DFT results

- Cs2TiTa6O18 (space group P-3m1, No. 164): r2SCAN meta-GGA cell volume per atom 15 A^3/atom